DFT results

crystal	space group	theory	remark	result
monoclinic FeAsO₄	-	r2SCAN+U	-	stiffness matrix element C44 44.7 GPa; stiffness matrix element C55 45.6 GPa; stiffness matrix element C66 43.9 GPa; stiffness matrix element C15 -14.7 GPa; stiffness matrix element C25 -8.4 GPa; stiffness matrix element C35 -32.7 GPa
tetragonal Pt₄Cu₅	I4/mmm	r2SCAN meta-GGA	-	stiffness matrix element C11 319 GPa; stiffness matrix element C12 124 GPa; stiffness matrix element C13 184 GPa; stiffness matrix element C33 273 GPa; stiffness matrix element C44 99.0 GPa; stiffness matrix element C66 27.9 GPa
triclinic Ca₂CrNb₂O₈	P-1	r2SCAN+U	-	stiffness matrix element C11 239 GPa; stiffness matrix element C12 101 GPa; stiffness matrix element C13 70.7 GPa; stiffness matrix element C22 134 GPa; stiffness matrix element C23 64.7 GPa; stiffness matrix element C33 134 GPa
orthorhombic Al₅As₂PSe₃	Pmm2	r2SCAN meta-GGA	-	stiffness matrix element C11 122 GPa; stiffness matrix element C12 14.2 GPa; stiffness matrix element C13 37.6 GPa; stiffness matrix element C22 111 GPa; stiffness matrix element C23 35.6 GPa; stiffness matrix element C33 82.5 GPa
tetragonal Rh₂SbO₆	P4₂/mnm	r2SCAN meta-GGA	-	stiffness matrix element C11 285 GPa; stiffness matrix element C12 228 GPa; stiffness matrix element C13 170 GPa; stiffness matrix element C33 519 GPa; stiffness matrix element C44 107 GPa; stiffness matrix element C66 225 GPa
triclinic YNpO₄(OH)₂	P-1	r2SCAN meta-GGA	-	stiffness matrix element C11 78.7 GPa; stiffness matrix element C12 5.1 GPa; stiffness matrix element C13 42.0 GPa; stiffness matrix element C22 58.5 GPa; stiffness matrix element C23 38.6 GPa; stiffness matrix element C33 111 GPa
monoclinic La₃Ir₂Si₄	C2/m	r2SCAN meta-GGA	-	stiffness matrix element C46 2.1 GPa
orthorhombic SrP₆N₁₂H₄	Fmm2	r2SCAN meta-GGA	-	stiffness matrix element C11 203 GPa; stiffness matrix element C12 50.7 GPa; stiffness matrix element C13 63.2 GPa; stiffness matrix element C22 163 GPa; stiffness matrix element C23 45.2 GPa; stiffness matrix element C33 241 GPa
Y2ZrRhPt2Zn3	Amm2	r2SCAN meta-GGA	-	stiffness matrix element C44 34.0 GPa; stiffness matrix element C55 34.8 GPa; stiffness matrix element C66 58.2 GPa
Bi2CuAlS5	Cmc21	r2SCAN meta-GGA	-	stiffness matrix element C11 112 GPa; stiffness matrix element C12 12.9 GPa; stiffness matrix element C13 22.9 GPa; stiffness matrix element C22 23.2 GPa; stiffness matrix element C23 19.9 GPa; stiffness matrix element C33 54.8 GPa
MgIr2Sn2	P-3m1	r2SCAN meta-GGA	-	stiffness matrix element C11 204 GPa; stiffness matrix element C12 98.1 GPa; stiffness matrix element C13 95.7 GPa; stiffness matrix element C33 290 GPa; stiffness matrix element C44 57.2 GPa; stiffness matrix element C14 -3.6 GPa
orthorhombic Pd₆Cu₅Ge	Cmmm	r2SCAN meta-GGA	-	stiffness matrix element C44 96.2 GPa; stiffness matrix element C55 92.6 GPa; stiffness matrix element C66 6.2 GPa
V2CSe2	P-3m1	r2SCAN+rVV10	-	stiffness matrix element C11 259 GPa; stiffness matrix element C12 54.9 GPa; stiffness matrix element C13 18.2 GPa; stiffness matrix element C33 65.6 GPa; stiffness matrix element C44 19.9 GPa; stiffness matrix element C14 0.2 GPa
AgCuPO4	P21/c	r2SCAN meta-GGA	-	stiffness matrix element C46 -10.3 GPa
triclinic MnFe₃Sb₂(PO₄)₆	P1	r2SCAN+U	-	stiffness matrix element C44 31.5 GPa; stiffness matrix element C55 34.8 GPa; stiffness matrix element C66 43.5 GPa; stiffness matrix element C14 -5.7 GPa; stiffness matrix element C15 5.0 GPa; stiffness matrix element C16 8.4 GPa
CdZnSeS	P3m1	r2SCAN meta-GGA	-	stiffness matrix element C11 90.7 GPa; stiffness matrix element C12 48.5 GPa; stiffness matrix element C13 41.6 GPa; stiffness matrix element C33 114 GPa; stiffness matrix element C44 17.7 GPa; stiffness matrix element C14 -1.2 GPa
rhombohedral SnS₂	R-3m	r2SCAN+rVV10	elastically unstable	stiffness matrix element C11 122 GPa; stiffness matrix element C12 30.0 GPa; stiffness matrix element C13 2.2 GPa; stiffness matrix element C33 22.7 GPa; stiffness matrix element C44 -4.3 GPa; stiffness matrix element C14 -0.8 GPa
monoclinic La₄AsP₂Se	P2/m	r2SCAN+rVV10	-	stiffness matrix element C46 21.2 GPa
monoclinic MgCu₂Au₈	C2/m	r2SCAN meta-GGA	-	stiffness matrix element C44 32.6 GPa; stiffness matrix element C55 16.1 GPa; stiffness matrix element C66 45.0 GPa; stiffness matrix element C15 -7.6 GPa; stiffness matrix element C25 6.2 GPa; stiffness matrix element C35 4.0 GPa
tetragonal Ti₄TaIr₅	P4/mmm	r2SCAN meta-GGA	-	stiffness matrix element C11 439 GPa; stiffness matrix element C12 132 GPa; stiffness matrix element C13 192 GPa; stiffness matrix element C33 394 GPa; stiffness matrix element C44 91.8 GPa; stiffness matrix element C66 67.8 GPa
V2Mo	C2/m	r2SCAN meta-GGA	-	stiffness matrix element C46 1.4 GPa
monoclinic C₂H₅Cl	P2₁/c	r2SCAN+rVV10	-	stiffness matrix element C44 5.5 GPa; stiffness matrix element C55 6.4 GPa; stiffness matrix element C66 3.7 GPa; stiffness matrix element C15 0.4 GPa; stiffness matrix element C25 3.4 GPa; stiffness matrix element C35 -1.7 GPa
Al2O3	C2/c	r2SCAN meta-GGA	-	stiffness matrix element C44 163 GPa; stiffness matrix element C55 164 GPa; stiffness matrix element C66 174 GPa; stiffness matrix element C15 16.2 GPa; stiffness matrix element C25 -0.3 GPa; stiffness matrix element C35 16.8 GPa
triclinic C₁₀H₂₆IKN₂O₆	P-1	r2SCAN+rVV10	-	stiffness matrix element C45 -1.1 GPa; stiffness matrix element C46 -0.5 GPa; stiffness matrix element C56 1.9 GPa
La2PdZn7	P-4m2	r2SCAN meta-GGA	-	stiffness matrix element C11 118 GPa; stiffness matrix element C12 49.3 GPa; stiffness matrix element C13 71.8 GPa; stiffness matrix element C33 94.1 GPa; stiffness matrix element C44 21.3 GPa; stiffness matrix element C66 15.3 GPa
orthorhombic Sr₂HoCu₂GaO₇	Ima2	r2SCAN meta-GGA	-	stiffness matrix element C44 71.4 GPa; stiffness matrix element C55 50.3 GPa; stiffness matrix element C66 53.2 GPa
CdC2O4·3H2O	P-1	r2SCAN+rVV10	-	stiffness matrix element C24 -3.8 GPa; stiffness matrix element C25 6.5 GPa; stiffness matrix element C26 -2.9 GPa; stiffness matrix element C34 -2.1 GPa; stiffness matrix element C35 7.6 GPa; stiffness matrix element C36 -4.3 GPa
monoclinic C₆H₆LiNO₄	P2₁/c	r2SCAN+rVV10	-	stiffness matrix element C11 30.6 GPa; stiffness matrix element C12 19.7 GPa; stiffness matrix element C13 26.7 GPa; stiffness matrix element C22 41.2 GPa; stiffness matrix element C23 20.1 GPa; stiffness matrix element C33 43.1 GPa
monoclinic Ni₃Sn(PO₄)₄	Pm	r2SCAN+U	-	stiffness matrix element C46 2.2 GPa
tetragonal ZnCr₅S₈	I-4m2	r2SCAN meta-GGA	-	stiffness matrix element C11 156 GPa; stiffness matrix element C12 70.2 GPa; stiffness matrix element C13 71.4 GPa; stiffness matrix element C33 109 GPa; stiffness matrix element C44 44.7 GPa; stiffness matrix element C66 42.3 GPa
CaNiP2O7	P21/c	r2SCAN+U	-	stiffness matrix element C44 54.2 GPa; stiffness matrix element C55 60.0 GPa; stiffness matrix element C66 72.2 GPa; stiffness matrix element C15 13.5 GPa; stiffness matrix element C25 -22.3 GPa; stiffness matrix element C35 23.1 GPa
rhombohedral LaB₂C	R-3m	r2SCAN meta-GGA	-	stiffness matrix element C11 327 GPa; stiffness matrix element C12 56.1 GPa; stiffness matrix element C13 67.5 GPa; stiffness matrix element C33 247 GPa; stiffness matrix element C44 79.6 GPa; stiffness matrix element C14 0.2 GPa